Simulation summary

DFT (PBEsol) run on Ni2CoIrSc4(11-20) surface in No. 166, 6.6 Å thick layer finished: near-Fermi-level density of states (DOS, window half-width ≈ 0.2 eV) = 0.737 states/eV per atom
DFT (PBEsol) run on trirutile V2WO6(100) surface, 9.3 Å thick layer finished: near-Fermi-level density of states (DOS, window half-width ≈ 0.2 eV) = 0.410 states/eV per atom, spin polarization near E_F = 76.92 %, largest single-site spin moment (m_max) = 1.183 μB
r2SCAN meta-GGA run on Ti5In2Sn in I4/mmm, (100) surface, 4.1 Å film finished: near-Fermi-level density of states (DOS, window half-width ≈ 0.2 eV) = 1.259 states/eV per atom
DFT (PBEsol) run on CrTa2 in No. 139 finished: near-Fermi-level density of states (DOS, window half-width ≈ 0.2 eV) = 1.138 states/eV per atom, Fermi velocity averaged over the Fermi surface = 3.915 10⁵ m/s, G_H = 46.39 GPa, E_Hill = 130.2 GPa, stiffness matrix element C11 = 347.1 GPa, stiffness matrix element C12 = 155.9 GPa
HSE06 hybrid DFT run on PdNiSn, (010) film, about 9 Å thick (on the ordered crystal's own axes), with Ag for the outermost Pd finished: near-Fermi-level density of states (DOS, window half-width ≈ 0.2 eV) = 0.297 states/eV per atom
r2SCAN meta-GGA run on Zn3CaGe2(110) surface in No. 12, 7.8 Å thick layer finished: near-Fermi-level density of states (DOS, window half-width ≈ 0.2 eV) = 0.205 states/eV per atom
DFT (PBEsol) run on LaGa3 in C2/m, (010) surface, 10.6 Å film finished: near-Fermi-level density of states (DOS, window half-width ≈ 0.2 eV) = 0.420 states/eV per atom
mBEEF run on Ni2IrSc4(0001) surface in No. 166, 14.4 Å thick layer finished: near-Fermi-level density of states (DOS, window half-width ≈ 0.2 eV) = 0.520 states/eV per atom
rev-vdW-DF2 run on Sn2TaSSe5 in No. 8, atomically thin sheet, 2-layer finished: near-Fermi-level density of states (DOS, window half-width ≈ 0.2 eV) = 0.188 states/eV per atom
DFT-LDA run on Ru5W, (10-10) thin film, ~8 Å thick ({11-20} of the parent hexagonal lattice) finished: near-Fermi-level density of states (DOS, window half-width ≈ 0.2 eV) = 1.285 states/eV per atom
HSE03 run on CoPt, (10-10) film, about 9 Å thick finished: near-Fermi-level density of states (DOS, window half-width ≈ 0.2 eV) = 0.412 states/eV per atom, spin polarization near E_F = -22.93 %, largest single-site spin moment (m_max) = 2.256 μB
DFT-LDA run on TaHfSSe3 in No. 6, atomically thin sheet, 1 ML finished: near-Fermi-level density of states (DOS, window half-width ≈ 0.2 eV) = 0.366 states/eV per atom
DFT (PBEsol) run on FeCr3(0001) surface in No. 166, 4.8 Å thick layer finished: near-Fermi-level density of states (DOS, window half-width ≈ 0.2 eV) = 1.097 states/eV per atom, spin polarization near E_F = -14.63 %, largest single-site spin moment (m_max) = 2.424 μB
r2SCAN meta-GGA run on Al3Co2Fe(101) surface in No. 123, 8.0 Å thick layer (remark: doubtful) finished: near-Fermi-level density of states (DOS, window half-width ≈ 0.2 eV) = 0.395 states/eV per atom, spin polarization near E_F = -23.31 %, largest single-site spin moment (m_max) = 2.643 μB
DFT (PBEsol) run on ScMg4Se5 in No. 139 finished: near-Fermi-level density of states (DOS, window half-width ≈ 0.2 eV) = 0.232 states/eV per atom
DFT (PBEsol) run on CuPt2Hf in No. 139 finished: near-Fermi-level density of states (DOS, window half-width ≈ 0.2 eV) = 0.362 states/eV per atom, Fermi velocity averaged over the Fermi surface = 5.929 10⁵ m/s, G_H = 87.26 GPa, E_Hill = 231.6 GPa, stiffness matrix element C11 = 284.6 GPa, stiffness matrix element C12 = 194.2 GPa
r2SCAN meta-GGA run on SrNi4Ga2 in I4/mcm, (101) surface, 13.1 Å film finished: near-Fermi-level density of states (DOS, window half-width ≈ 0.2 eV) = 0.739 states/eV per atom
HSE06 hybrid DFT run on Mo5Ta(10-10) surface in No. 164, 15.5 Å thick layer (remark: doubtful) finished: near-Fermi-level density of states (DOS, window half-width ≈ 0.2 eV) = 0.513 states/eV per atom
r2SCAN meta-GGA run on PdCu5 in Cmmm, (100) surface, 7.3 Å film (remark: doubtful) finished: near-Fermi-level density of states (DOS, window half-width ≈ 0.2 eV) = 0.344 states/eV per atom
SCAN+rVV10 run on Au3Sb2 in No. 72 finished: near-Fermi-level density of states (DOS, window half-width ≈ 0.2 eV) = 0.405 states/eV per atom
HISS run on CaNiIn4 in Cmcm, (110) surface, 8.5 Å film finished: near-Fermi-level density of states (DOS, window half-width ≈ 0.2 eV) = 0.455 states/eV per atom
HSE06 hybrid DFT run on Rh4TiZr3(110) surface in No. 123, 11.0 Å thick layer finished: near-Fermi-level density of states (DOS, window half-width ≈ 0.2 eV) = 0.637 states/eV per atom
DFT-LDA run on TiRh6Al5 in Cmmm, (010) surface, 6.3 Å film (remark: doubtful) finished: near-Fermi-level density of states (DOS, window half-width ≈ 0.2 eV) = 0.697 states/eV per atom
LDA (VWN) run on AuMoZr2 in No. 123 finished: near-Fermi-level density of states (DOS, window half-width ≈ 0.2 eV) = 0.813 states/eV per atom, Fermi velocity averaged over the Fermi surface = 3.904 10⁵ m/s
DFT (PBEsol) run on Ni2PdFeMn2(110) surface in No. 99, 7.7 Å thick layer finished: near-Fermi-level density of states (DOS, window half-width ≈ 0.2 eV) = 0.766 states/eV per atom, spin polarization near E_F = -49.30 %, largest single-site spin moment (m_max) = 3.968 μB
HSE06 hybrid DFT run on Ru2Mo4NbTi(10-10) surface in No. 166, 5.1 Å thick layer finished: near-Fermi-level density of states (DOS, window half-width ≈ 0.2 eV) = 0.819 states/eV per atom
r2SCAN meta-GGA run on GaMg2 in No. 155 finished: near-Fermi-level density of states (DOS, window half-width ≈ 0.2 eV) = 0.331 states/eV per atom
r2SCAN meta-GGA run on NiRuCaSi2(100) surface in No. 119, 7.9 Å thick layer finished: near-Fermi-level density of states (DOS, window half-width ≈ 0.2 eV) = 0.457 states/eV per atom
HSE06 hybrid DFT run on Pt2Co5 in No. 12 finished: near-Fermi-level density of states (DOS, window half-width ≈ 0.2 eV) = 0.299 states/eV per atom, spin polarization near E_F = -32.26 %, largest single-site spin moment (m_max) = 2.253 μB
r2SCAN meta-GGA run on Pt3Rh2(110) surface in No. 139, 3.9 Å thick layer (remark: doubtful) finished: near-Fermi-level density of states (DOS, window half-width ≈ 0.2 eV) = 1.478 states/eV per atom
DFT-LDA run on Ga2Ni3Mn(10-10) surface in No. 164, 10.5 Å thick layer finished: near-Fermi-level density of states (DOS, window half-width ≈ 0.2 eV) = 0.643 states/eV per atom, spin polarization near E_F = -21.90 %, largest single-site spin moment (m_max) = 3.298 μB
HSE12 run on Ir3Si2(11-20) surface in No. 164, 4.0 Å thick layer finished: near-Fermi-level density of states (DOS, window half-width ≈ 0.2 eV) = 0.312 states/eV per atom